r2SCAN ΔSCF run on amorphous SiO2 between TiN(001) electrodes with 1.7 more O per nm², Si atom (bonded to 4 O at 1.58 to 1.69 Å; bonded to the added O; 2.8 Å into the amorphous SiO2 from the electrode's outer plane) at interstitial O (1.8 Å into the amorphous SiO2 from the electrode's outer plane) in a stack (remark: atoms' shifts narrowly missed their lab check; one small model of the interface; the oxide's binding energies are probably too high) finished: core-level Si 2p binding energy (from the Fermi level, calibrated to one measured line) = 103.09 eV